rhombohedral Sb (R-3m), +1% biaxial strain in the (0001) plane, other dimensions held / r2SCAN+D4 (remark: doubtful: the k-mesh, or the interpolation on it, may be too coarse) / density of states within about 0.2 eV of the Fermi level: 0.060 states/eV per atom
chalcopyrite CdSiAs$_2$ / AM05 / mean electron effective mass: 0.05 m_e